First-principles data

| Formula | Functional | Anharmonicity σ at 300 K by SCPH in a potential corrected to r2SCAN+rVV10 |
|---|---|---|
| hexagonal Rb3Sb | self-consistent phonons (a learned potential corrected by r2SCAN+rVV10, on DFT's structure as the potential relaxed it when warm) | 0.35 |